La5Ru2Sn [Fmmm]
functional: optB88-vdW
density of states within about 0.4 eV of the Fermi level: 0.868 states/eV per atom

Li2ScMnSe4 [P2/m]
functional: TM
density of states within about 0.4 eV of the Fermi level: 0.223 states/eV per atom
spin polarisation near the Fermi level: 95.17 %
largest spin moment on one atom: 3.864 μB

Sc3AsS2 [C2/m]
functional: DFT-HSE06
density of states within about 0.4 eV of the Fermi level: 0.362 states/eV per atom
shear modulus (Hill average): 62.28 GPa
Young's modulus (Hill average): 155.2 GPa
Poisson's ratio (Hill average): 0.246
longitudinal speed of sound in a polycrystal: 6.705 km/s
transverse speed of sound in a polycrystal: 3.893 km/s

MoPd6Zn [P4/mmm], Zn_Mo^0, cell size N_atoms = 32
functional: HSE12
density of states within about 0.4 eV of the Fermi level: 0.330 states/eV per atom

Mg2HfPt3 [P-3m1], Pt_Hf^0, cell size N_atoms = 36
functional: r²SCAN+SOC
density of states within about 0.4 eV of the Fermi level: 0.434 states/eV per atom

CaRu2As2 [I4/mmm], Ge_As, on 1 of 10 sublattice sites
functional: mBEEF
density of states within about 0.4 eV of the Fermi level: 0.345 states/eV per atom

Nb6WRh [Pm-3], neutral W vacancy, 32-atom cell
functional: DFT-PBEsol
density of states within about 0.4 eV of the Fermi level: 1.073 states/eV per atom

Cs2WOBr5 [I4mm]
functional: SCAN+rVV10
remark: doubtful: the average over energy may be far from the value at the Fermi level itself, and can even change the other way
density of states within about 0.4 eV of the Fermi level: 0.286 states/eV per atom

PdNi2Si4 [R-3m], Al_Si (9-fold site), on 1 of 16 sublattice sites
functional: DFT-HSE06
density of states within about 0.4 eV of the Fermi level: 0.223 states/eV per atom

Ba6GaBi2 [P-62m]
functional: DFT (LDA)
density of states within about 0.4 eV of the Fermi level: 0.986 states/eV per atom

Mg14NbBi [P-6m2], neutral Mg vacancy (next to 1 Bi, 10 Mg and 1 Nb), 48-atom cell
functional: OFR2
density of states within about 0.4 eV of the Fermi level: 0.493 states/eV per atom

Ti6CuAl5 [Cmmm], Hf_Ti (next to 6 Al, 2 Cu and 4 Ti), on 1 of 18 sublattice sites
functional: DFT-HSE06
density of states within about 0.4 eV of the Fermi level: 0.628 states/eV per atom

delafossite PdCoO2 [R-3m]
functional: SCAN
density of states within about 0.4 eV of the Fermi level: 0.158 states/eV per atom

CuPt-ordered In0.5Ga0.5Sb
functional: DFT-r2SCAN
density of states within about 0.4 eV of the Fermi level: 0.044 states/eV per atom

ZrNiCuSi2 [I-4m2], Y_Zr, on 1 of 5 sublattice sites
functional: HSEsol
density of states within about 0.4 eV of the Fermi level: 0.230 states/eV per atom

LaCu4Al [Cmmm]
functional: WC
density of states within about 0.4 eV of the Fermi level: 0.533 states/eV per atom

NbW3Se7Te [P3m1], P substituting for Se (site 4 of 7), 1 in 21
functional: r²SCAN+D3(BJ)
density of states within about 0.4 eV of the Fermi level: 0.257 states/eV per atom

YRu2GeP [I4mm], Cu_Ru, on 1 of 10 sublattice sites
functional: DFT-r2SCAN
density of states within about 0.4 eV of the Fermi level: 0.412 states/eV per atom

Mg15Bi [P-6m2], neutral N interstitial, 32-atom cell
functional: DFT-PBEsol
density of states within about 0.4 eV of the Fermi level: 0.426 states/eV per atom

Mg7In2 [P-31m], O_i^0, cell size N_atoms = 27
functional: MS2
density of states within about 0.4 eV of the Fermi level: 0.383 states/eV per atom

Ti2RhNiSb2 [R3m], P_Sb (next to 3 Ni, 1 Rh and 6 Ti), on 1 of 8 sublattice sites
functional: DFT-PBEsol
density of states within about 0.4 eV of the Fermi level: 0.763 states/eV per atom
spin polarisation near the Fermi level: 13.00 %
net spin moment of the cell: 1.697 μB
largest spin moment on one atom: 0.669 μB

Ta4NbVN6 [P-6], neutral V-on-Ta antisite (site 1 of 3), 36-atom cell
functional: SG4
density of states within about 0.4 eV of the Fermi level: 0.207 states/eV per atom

HfNiAl [P-62m], Fe_Ni (6-fold site), on 1 of 9 sublattice sites
functional: DFT-r2SCAN
density of states within about 0.4 eV of the Fermi level: 0.492 states/eV per atom

MoIrSi [Pnma], V_Ir^0, cell size N_atoms = 24
functional: DFT-HSE06
density of states within about 0.4 eV of the Fermi level: 0.470 states/eV per atom